First-principles data

We ran r²SCAN on cubic Hf3VPd4Sn4 (P-43m) and found that its mass per unit volume is 9.93 g/cm3, its signed distance to the hull of all other phases (positive above) is 65 meV per atom, its E_coh is 5.04 eV/atom and its N(E_F) is 0.12 per eV per atom.

When orthorhombic PbPtO2 (Imma) is calculated with r²SCAN, the mass per unit volume is 11.69 g/cm3, the signed distance to the hull of all other phases (positive above) is 10 meV per atom and the E_coh is 4.45 eV/atom.

When monoclinic Cr(BF4)F2 (C2/m) is calculated with r2SCAN+U, the mass per unit volume is 3.03 g/cm3 and the signed distance to the hull of all other phases (positive above) is 20 meV per atom.

As measured, W0.6N (alloy, δ_H^IV, P63) has a density of 10.63 g/cm³ (film, X-ray density from approximate composition). We ran r²SCAN on monoclinic W3N5 (C2/m) and found that its mass per unit volume is 11.42 g/cm3, its signed distance to the hull of all other phases (positive above) is 152 meV per atom, its E_coh is 6.36 eV/atom and its N(E_F) is 0.16 per eV per atom.

When Li6Ni2CuN3 (P-3m1) is calculated with r²SCAN, the mass per unit volume is 3.44 g/cm3, the signed distance to the hull of all other phases (positive above) is 13 meV per atom, the E_coh is 3.47 eV/atom and the N(E_F) is 0.06 per eV per atom.

When hexagonal Ta12CrAl5C6 (P-62m) is calculated with r²SCAN, the mass per unit volume is 11.72 g/cm3, the signed distance to the hull of all other phases (positive above) is 60 meV per atom, the E_coh is 7.31 eV/atom and the N(E_F) is 0.39 per eV per atom.

When Si2ON2 (Cmc21) is measured, the density is 2.84 g/cm³ (sinoite). When orthorhombic disilicon dinitride oxide (Cmc21) is calculated with r2SCAN+rVV10, the mass per unit volume is 2.83 g/cm3, the signed distance to the hull of all other phases (positive above) is -17 meV per atom and the E_coh is 6.29 eV/atom.

When monoclinic Fe3InO6 (Cm) is calculated with r2SCAN+U, the mass per unit volume is 5.63 g/cm3 and the signed distance to the hull of all other phases (positive above) is 100 meV per atom.